Computed values

crystal, case, method, remark, result
In-Zn-O in the amorphous phase (In:Zn at. ratio 1:3), "O atom (neighbours Zn at 1.87 Å (which has 4 O), Zn at 1.88 Å (4 O), Zn at 1.93 Å (4 O); 2.94 Å from the defect) at an O vacancy (charge 0; the missing O was bonded to 2 In and 1 Zn; nearest metals In at 2.0 Å, In at 2.1 Å, Zn at 2.6 Å, Zn at 2.8 Å and Zn at 3.4 Å), 1 eV broadening, energy scale calibrated to ZnO's measured peak", r2SCAN with a full core hole, such values missed their lab check; a learned potential made the glass; it may ionize in a larger cell, "rising-edge energy at 0.25 Mb in the O K-edge absorption spectrum 531.52 eV; absorption-weighted mean photon energy ⟨E⟩ at the O K edge from 528 to 548 eV 539.03 eV; X-ray absorption peak energy Ep (O K edge, 1st of 3 peaks) 534.1 eV; energy of the 2nd of 3 peaks in the O K-edge XANES 542.3 eV; O K-edge absorption peak energy (3rd of 3 peaks) 546.7 eV"
low-density a-InGaZnO4 model with ρ = 4.75 g·cm⁻³, "mean spectrum of 8 random O atoms, defect-free, quenched sample 5, 1 eV broadening, energy scale calibrated to ZnO's measured peak", LAK with a full core hole on r2SCAN geometries, such values missed their lab check; a learned potential made the glass, rising-edge energy at 0.25 Mb in the O K-edge absorption spectrum 532.13 eV; absorption-weighted mean photon energy ⟨E⟩ at the O K edge from 528 to 548 eV 538.56 eV; energy position E_max of the only O K-edge XAS maximum 535.3 eV
Ga-Zn-O in the amorphous phase (Ga:Zn at. ratio 5:1), "O atom (neighbours Ga at 1.88 Å (which has 4 O), Ga at 1.88 Å (5 O), Ga at 2.05 Å (6 O)), defect-free, quenched sample 2, rearranged to a lower form, 1 eV broadening, energy scale calibrated to ZnO's measured peak", LAK with a full core hole on r2SCAN geometries, such values missed their lab check; a learned potential made the glass, "rising-edge energy at 0.25 Mb in the O K-edge absorption spectrum 532.55 eV; absorption-weighted mean photon energy ⟨E⟩ at the O K edge from 528 to 548 eV 538.65 eV; X-ray absorption peak energy Ep (O K edge, 1st of 3 peaks) 536.3 eV; energy of the 2nd of 3 peaks in the O K-edge XANES 538.1 eV; O K-edge absorption peak energy (3rd of 3 peaks) 545.1 eV"
"amorphous multicomponent oxide with In, Ga and Zn cations in a mole ratio of 2:3:1", "O atom (neighbours Ga at 1.87 Å (which has 4 O), Ga at 1.93 Å (4 O), Ga at 1.94 Å (5 O); 2.69 Å from the defect) at an O vacancy (charge +2; the missing O was bonded to 1 In, 2 Ga and 1 Zn; nearest metals Zn at 2.2 Å, Ga at 2.3 Å, Ga at 2.3 Å, In at 2.5 Å and Ga at 3.3 Å), 1 eV broadening, energy scale calibrated to ZnO's measured peak", LAK with a full core hole on r2SCAN geometries, such values missed their lab check; a learned potential made the glass; includes a lasting rearrangement of the glass, "rising-edge energy at 0.25 Mb in the O K-edge absorption spectrum 532.66 eV; absorption-weighted mean photon energy ⟨E⟩ at the O K edge from 528 to 548 eV 538.85 eV; X-ray absorption peak energy Ep (O K edge, 1st of 3 peaks) 535.3 eV; energy of the 2nd of 3 peaks in the O K-edge XANES 538.7 eV; O K-edge absorption peak energy (3rd of 3 peaks) 546.2 eV"
amorphous In-Ga oxide (In:Ga = 2:1), "O atom (neighbours Ga at 1.86 Å (which has 4 O), In at 2.25 Å (5 O), In at 2.35 Å (6 O), In at 2.41 Å (6 O); 2.4 Å from the defect) at an O vacancy (charge 0; the missing O was bonded to 1 In and 2 Ga; nearest metals Ga at 1.7 Å, Ga at 2.0 Å, In at 2.4 Å, In at 2.9 Å and Ga at 3.7 Å), 1 eV broadening, energy scale calibrated to ZnO's measured peak", r2SCAN with a full core hole, such values missed their lab check; a learned potential made the glass; it may ionize in a larger cell, "rising-edge energy at 0.25 Mb in the O K-edge absorption spectrum 531.20 eV; absorption-weighted mean photon energy ⟨E⟩ at the O K edge from 528 to 548 eV 538.41 eV; X-ray absorption peak energy Ep (O K edge, 1st of 3 peaks) 532.9 eV; energy of the 2nd of 3 peaks in the O K-edge XANES 539.9 eV; O K-edge absorption peak energy (3rd of 3 peaks) 547.2 eV"
"amorphous multicomponent oxide with In, Ga and Zn cations in a mole ratio of 2:1:1", "O atom (neighbours Ga at 1.88 Å (which has 4 O), Ga at 2.01 Å (4 O), Zn at 2.07 Å (4 O), In at 2.24 Å (5 O); 2.52 Å from the defect) at an O vacancy (charge +2; the missing O was bonded to 2 Ga and 1 Zn; nearest metals Ga at 1.8 Å, Zn at 1.9 Å, Ga at 2.7 Å, Ga at 2.7 Å and Ga at 3.4 Å), 1 eV broadening, energy scale calibrated to ZnO's measured peak", r2SCAN with half a core hole, such values missed their lab check; a learned potential made the glass, "rising-edge energy at 0.25 Mb in the O K-edge absorption spectrum 532.80 eV; absorption-weighted mean photon energy ⟨E⟩ at the O K edge from 528 to 548 eV 538.55 eV; X-ray absorption peak energy Ep (O K edge, 1st of 2 peaks) 535.3 eV; energy of the 2nd of 2 peaks in the O K-edge XANES 537.0 eV"
amorphous In-Zn oxide (In:Zn = 1:5), "O atom (neighbours Zn at 1.88 Å (which has 3 O), Zn at 1.90 Å (4 O), Zn at 1.92 Å (4 O); 3.35 Å from the defect) at an O vacancy (charge 0; the missing O was bonded to 4 Zn; nearest metals Zn at 1.6 Å, Zn at 1.7 Å, Zn at 1.8 Å, Zn at 2.0 Å and Zn at 3.4 Å), 1 eV broadening, energy scale calibrated to ZnO's measured peak", LAK with a full core hole on r2SCAN geometries, such values missed their lab check; a learned potential made the glass, "rising-edge energy at 0.25 Mb in the O K-edge absorption spectrum 531.12 eV; absorption-weighted mean photon energy ⟨E⟩ at the O K edge from 528 to 548 eV 538.54 eV; X-ray absorption peak energy Ep (O K edge, 1st of 4 peaks) 534.8 eV; energy of the 2nd of 4 peaks in the O K-edge XANES 539.0 eV; O K-edge absorption peak energy (3rd of 4 peaks) 544.0 eV; O K-edge XAS peak position (4th of 4 peaks) 545.9 eV"
"amorphous multicomponent oxide with In, Ga and Zn cations in a mole ratio of 4:1:1", O atom (of those within 4 Å) whose 1s level changes most at an O vacancy (charge 0), r2SCAN with half a core hole, such values missed their lab check; a learned potential made the glass; some sites may ionize in a larger cell; some sites aren't minima in HSE06; some sites include a lasting rearrangement of the glass, "25-site average of the O K-shell photoabsorption threshold Eth (0.25 Mb crossing, 1 eV smearing, calibrated to the experimental ZnO peak position) 531.27 eV; 25-site minimum of the O K-shell photoabsorption threshold Eth (0.25 Mb crossing, 1 eV smearing, calibrated to the experimental ZnO peak position) 530.31 eV; maximum O K-edge absorption onset over 25 sites (cross-section threshold 0.25 Mb, 1 eV broadening, calibrated to the measured ZnO peak) 532.20 eV; O K-edge NEXAFS onset scatter (1σ, N = 25 sites) 0.59 eV; mean O K-edge absorption threshold energy over the 4 sites coordinated to 2 In and 1 Ga (defined at 0.25 Mb, 1 eV broadening, energy axis calibrated on the measured ZnO peak) 531.69 eV; mean O K-edge absorption threshold energy over the 3 sites coordinated to 2 In and 1 Zn (defined at 0.25 Mb, 1 eV broadening, energy axis calibrated on the measured ZnO peak) 530.80 eV"
In-Ga-O in the amorphous phase (In:Ga at. ratio 1:2), "O atom (neighbours Ga at 1.83 Å (which has 4 O), Ga at 1.93 Å (4 O), Ga at 1.94 Å (5 O)), defect-free, quenched sample 6, 1 eV broadening, energy scale calibrated to ZnO's measured peak", r2SCAN with a full core hole, such values missed their lab check; a learned potential made the glass, "rising-edge energy at 0.25 Mb in the O K-edge absorption spectrum 532.99 eV; absorption-weighted mean photon energy ⟨E⟩ at the O K edge from 528 to 548 eV 538.56 eV; X-ray absorption peak energy Ep (O K edge, 1st of 3 peaks) 534.6 eV; energy of the 2nd of 3 peaks in the O K-edge XANES 538.1 eV; O K-edge absorption peak energy (3rd of 3 peaks) 546.1 eV"
Ga2O3 with an amorphous structure, "O atom (neighbours Ga at 1.81 Å (which has 4 O), Ga at 1.86 Å (5 O), Ga at 2.15 Å (5 O)), defect-free, quenched sample 6, 1 eV broadening, energy scale calibrated to ZnO's measured peak", r2SCAN with a full core hole, such values missed their lab check; a learned potential made the glass, "rising-edge energy at 0.25 Mb in the O K-edge absorption spectrum 532.40 eV; absorption-weighted mean photon energy ⟨E⟩ at the O K edge from 528 to 548 eV 538.88 eV; X-ray absorption peak energy Ep (O K edge, 1st of 4 peaks) 534.0 eV; energy of the 2nd of 4 peaks in the O K-edge XANES 538.2 eV; O K-edge absorption peak energy (3rd of 4 peaks) 540.0 eV; O K-edge XAS peak position (4th of 4 peaks) 546.3 eV"
"amorphous multicomponent oxide with In, Ga and Zn cations in a mole ratio of 1:3:6", "O atom (neighbours Ga at 1.84 Å (which has 4 O), Zn at 1.84 Å (3 O), Ga at 1.87 Å (4 O); 3.2 Å from the defect) at an O vacancy (charge +2; the missing O was bonded to 2 Ga and 1 Zn; nearest metals Ga at 1.8 Å, Zn at 1.9 Å, Ga at 2.7 Å, In at 3.1 Å and Zn at 3.1 Å), 1 eV broadening, energy scale calibrated to ZnO's measured peak", r2SCAN with half a core hole, such values missed their lab check; a learned potential made the glass, "rising-edge energy at 0.25 Mb in the O K-edge absorption spectrum 532.69 eV; absorption-weighted mean photon energy ⟨E⟩ at the O K edge from 528 to 548 eV 539.54 eV; X-ray absorption peak energy Ep (O K edge, 1st of 4 peaks) 535.4 eV; energy of the 2nd of 4 peaks in the O K-edge XANES 537.5 eV; O K-edge absorption peak energy (3rd of 4 peaks) 540.5 eV; O K-edge XAS peak position (4th of 4 peaks) 545.2 eV"
"amorphous multicomponent oxide with In, Ga and Zn cations in a mole ratio of 1:1:2", "O atom (neighbours Ga at 1.86 Å (which has 4 O), In at 2.07 Å (6 O), In at 2.09 Å (5 O)), defect-free, quenched sample 8, 1 eV broadening, energy scale calibrated to ZnO's measured peak", r2SCAN with half a core hole, such values missed their lab check; a learned potential made the glass, "rising-edge energy at 0.25 Mb in the O K-edge absorption spectrum 531.78 eV; absorption-weighted mean photon energy ⟨E⟩ at the O K edge from 528 to 548 eV 538.83 eV; X-ray absorption peak energy Ep (O K edge, 1st of 3 peaks) 534.2 eV; energy of the 2nd of 3 peaks in the O K-edge XANES 538.7 eV; O K-edge absorption peak energy (3rd of 3 peaks) 541.5 eV"